r²SCAN predicts that Ba4Zn2PNAs2 [Pm] has a formation energy referenced to the P21/m phases of Ba2ZnNAs and Ba2ZnPAs of 16.93 meV/atom.